Calculated properties

Crystal, Symmetry, System, Functional, Remark, Result
OH⁻ loss from Sb(OH)₂⁻ to form Sb(OH) in the gas phase, -, -, ωB97M-V//ωB97X-D3(BJ), not checked against measurements, fragmentation energy at 0 K 2.74 eV
dissociation of adsorbed HBr into Br* and H* on Mo(110) at a Br precoverage of 3.6 nm⁻², -, in-plane cell area 1.12 nm², harmonic transition-state theory on r2SCAN+rVV10//rev-vdW-DF2, the same calculation in rev-vdW-DF2 missed its lab check on clean surfaces' barriers; the saddle is mainly another motion than the bond's breaking, "decadic logarithm of the forward rate coefficient in s⁻¹ at 200 °C 12.7; decadic logarithm of the forward rate coefficient in s⁻¹ at 300 °C 12.8; decadic logarithm of the forward rate coefficient in s⁻¹ at 400 °C 12.8; log10 of the reverse rate constant in s⁻¹ at 300 °C, per site at unit coverages -8.7"
bare (0001)-oriented ruthenium surface, -, "ordered monolayer of the carboxylic acid C13H10O2 (R-COOH → RCOO* + ½ H2, R = biphenyl-4-yl), coverage 3.17 molecules nm⁻², 1 per surface cell", rev-vdW-DF2, this kind of calculation missed its lab check; such tilts were far too large, tail tilt angle θ from the surface normal 41 °
F/NH-terminated β-Si₃N₄(0001) surface (6.0 F and 6.0 NH per nm²) after replacement of 2.7 N atoms per nm² with 3 F each, -, "reaction N(surface) + 3 HF(g) → 3 F(surface) + NH3(g), surface area of 1.50 nm² per cell", HSE06//r2SCAN+rVV10, "not checked against measurements; a rebuilt layer, which a real surface needn't reach; this coverage is unstable against its neighbours, or a lower structure was missed", mean energy change of the reaction on going from zero to this coverage -1.95 eV; interval-averaged reaction energy (coverage from 2.0/nm² to the current coverage) -1.01 eV
osmium (Os), "P6₃/mmc, No. 194", "slip by 1/3[1-100] on (0001), εzz = −3% (z ∥ plane normal), enthalpy at the corresponding fixed σzz", r2SCAN meta-GGA, -, magnitude of the slip vector 1.581 Å
monoclinic hafnium dioxide, -, "point defect P_O, 3-fold Hf-coordinated O site, mean distance 2.08 Å, total magnetic moment 0 μB for q = +1 and 1 μB for q = 0", HSE06 hybrid DFT, "it has rearranged away from the named sites; a lower electronic state was found; one charge is never the lowest (negative U); the carrier changes its orbital on the way; from an extrapolated curve; such barriers missed their lab check, and real ones can be far lower", "height of the crossing point above the initial-state minimum in the configuration coordinate diagram, electron capture at q = +1 0.00 eV"
YSi, Cmcm, "randomly placed Si vacancies, 6.2 per 100 lattice sites, or 12% of the Si sites, atoms at rest, averaged over directions", LDA + Kubo-Greenwood on PBEsol geometries, "not checked against measurements; run without spin, though such a defect may be magnetic", ρ_res 137 uOhm cm; residual electrical resistivity normalized by defect concentration 22 μΩ cm per % of sites
β-ZrF₄(100) carrying one extra ZrF₄ formula unit, -, "reaction Zr* + 4 F* + Al(CH3)3(g) → ZrF3(CH3)(g) + AlF(CH3)2(g) at the added Zr atom (originally bonded to 6 F), surface area of 1.54 nm² per cell", RPBE//r2SCAN+rVV10, r2SCAN+rVV10 missed its lab check on which materials etch, ΔE_rxn per atom removed (overall reaction) 0.05 eV
SiH2OC(CH3)(CHC(CH3)(O)) adsorbed on Ni(111), -, -, rev-vdW-DF2, "some starts fell apart, so it may be short-lived", "d(C_ads–Ni_surf), shortest 2.01 Å; d(O_ads–Ni_surf), shortest 1.97 Å; d(Si_ads–Ni_surf), shortest 2.20 Å; d(H_ads–Ni_surf), shortest 1.54 Å; longest C–C bond in the adsorbed species 1.51 Å; longest intra-adsorbate C-O bond length 1.40 Å"
wurtzite GaN co-doped with Ca (16.7% of cation sites) and Hf (16.7% of cation sites), -, "film orientation (0001), 0% biaxial strain, single quasi-random Ga₃₂Ca₈Hf₈N₄₈ supercell, mono-domain", DFT-LDA, the same calculation in r2SCAN+rVV10 missed its lab check, "clamped-film piezoelectric coefficient d33,f along the film normal 6.82 pm/V"
gas-phase dissociative ionization e⁻ + ZnEtBr → ZnEt + Br⁺ + 2 e⁻, -, -, r2SCAN-D4//ωB97X-D3(BJ), not checked against measurements, 0 K thermochemical threshold energy 15.89 eV
Au6 cluster adsorbed on clean GaAs(110), -, "minimum-energy configuration found, non-reacted with the surface", r2SCAN+rVV10, "this method missed its lab check; may include a change of the surface itself; a larger cell may hold a lower, longer shape; the flat form isn't level", "single-atom removal energy, referenced to an isolated adatom on the surface 1.13 eV"
H-covered InP(001)-2×2, -, "neutral Te atom on P's site, one H on each dimer, 1.39 nm² cell", r2SCAN+rVV10, this method missed its lab check; the dopant has lost some of that site's bonds, segregation energy from the ninth atomic layer to the top atomic layer (a threefold site next to one anion) (negative if favourable) -1.02 eV
"Cu (111), bare", -, "inhibitor layer of acetylacetone (enol) (bound by Hacac → C5H7O2* + ½ H2), A = 1.48 nm² per cell", r2SCAN+rVV10, this method missed its lab check on layers' densities and losses, reaction energy per additional molecule on increasing the coverage from 0 to 0.7 nm⁻² -0.77 eV; reaction energy per additional molecule on increasing the coverage from 0.7 to 1.3 nm⁻² -0.84 eV; reaction energy per additional molecule on increasing the coverage from 1.3 to 2 nm⁻² -0.63 eV; reaction energy per additional molecule on increasing the coverage from 2 to 2.7 nm⁻² -0.62 eV; reaction energy per additional molecule on increasing the coverage from 2.7 to 3.4 nm⁻² -0.14 eV
fluorine substituting for oxygen in amorphous InGaZnO₄, -, "O site, originally CN = 3 with r(O–Ga) = 1.83, 1.85 Å and r(O–Zn) = 1.96 Å", r2SCAN meta-GGA, "a learned potential made the glass; not checked against measurements; one site in one model; the ion has left its site, so it's more like an interstitial near a neutral vacancy", charge-state transition level (-1/+1) under the CBM -0.76 eV
Σ59 (7-13)[11-2] symmetric tilt grain boundary in diamond-cubic C, -, -, HSE06 hybrid DFT, not checked against measurements, specific grain boundary energy 4.618 J/m2